Computed values

crystal	symmetry	method	distance to the next valence band [eV]
TiSr<sub>3</sub>O<sub>5</sub>	#140	r2SCAN	0.00
TmDyH<sub>2</sub>Cl<sub>4</sub>	#187	r²SCAN+rVV10	0.25
BTe	#166	r²SCAN+rVV10	0.19
barium yttrium oxide	#62	r2SCAN	0.00
zinc tetrafluoroborate	#15	r²SCAN+rVV10	0.00
Sr<sub>2</sub>Na<sub>3</sub>SbO<sub>6</sub>	#12	r2SCAN	0.09
Ag2SnCl4	I41/amd	r²SCAN+rVV10	0.00
RhPdAgO<sub>4</sub>	#74	r2SCAN	0.00
Ca<sub>3</sub>SeF<sub>3</sub>	#148	r2SCAN	2.76
Ag<sub>3</sub>Er<sub>2</sub>CsTe<sub>5</sub>	#63	r²SCAN+rVV10	0.09
AuAlS2	C2/c	r2SCAN	1.39
CuK<sub>4</sub>RbO<sub>2</sub>Se	#123	r²SCAN+rVV10	0.00